We ran HSE06 ΔSCF on r2SCAN+rVV10 geometries on a surface O atom (bonded to H, and to O of the adsorbate; accepting an H bond from O, donating an H bond to O; 0.5 Å above the adsorbate-free surface's top heavy atom) beside reacted atomic O (turned into HO2 (with OH from the slab, on Si)) on α-quartz SiO2(10-10) bearing 7.6 vicinal Si-OH per nm² (at a coverage of 0.76/nm²) (remark: its lab check passed, but had no case like this; other products may be lower; less sure, as electrons probably drifted into a level that the hole pulls down) and found that its core-level O 1s binding energy (from the vacuum level of the adsorbate-free surface, calibrated to one measured line) is 539.89 eV and its core-level O 1s binding-energy shift (relative to the substrate's own line) is 1.81 eV.
When an O atom (bonded to C, and to Hf of the surface; accepting an H bond from O) of intact adsorbed hexafluoroacetylacetone (enol) on (001)-oriented monoclinic HfO2 after surface hydroxylation (7.6 × 10¹⁴ OH/cm² in bridging sites) (at a coverage of 0.95/nm²) is calculated with PBEsol ΔSCF on r2SCAN+rVV10 geometries (remark: its lab check passed, but had no case like this; at best metastable, as a reacted form is lower), the core-level O 1s binding energy (from the vacuum level of the adsorbate-free surface, calibrated to one measured line) is 536.59 eV and the core-level O 1s binding-energy shift (relative to the substrate's own line) is 1.19 eV.
When a surface O atom (bonded to 3 Zr, and to Ta of the adsorbate; 0.9 Å below the adsorbate-free surface's top heavy atom) beside the adsorbed product of the step O-H* + Ta(NtBu)(NEt2)3 → O-Ta(NtBu)(NEt2)2* + HNEt2 on hydroxylated monoclinic ZrO2(-111), with 4.5 bridging OH per nm² (coverage 0.75 per nm²) is calculated with r2SCAN ΔSCF on r2SCAN+rVV10 geometries (remark: its lab check passed, but had no case like this; the product may have lower forms), the core-level O 1s binding energy (from the vacuum level of the adsorbate-free surface, calibrated to one measured line) is 534.61 eV, the core-level O 1s binding-energy shift (relative to the substrate's own line) is -0.05 eV, the initial-state part of the O 1s shift (relative to the substrate's own line) is 0.05 eV and the final-state (screening) part of the O 1s shift (relative to the substrate's own line) is -0.10 eV.
We ran HSE06 ΔSCF on r2SCAN+rVV10 geometries on a surface O atom (bonded to H and 3 Zn; level with the adsorbate-free surface's top heavy atom) beside reacted HCl (split into Cl (on Zn) and H (on O)) on clean (10-10) surface of wurtzite ZnO (at a coverage of 0.75/nm²) (remark: its lab check passed, but had no case like this; other products may be lower) and found that its core-level O 1s binding energy (from the vacuum level of the adsorbate-free surface, calibrated to one measured line) is 537.54 eV and its core-level O 1s binding-energy shift (relative to the substrate's own line) is 2.17 eV.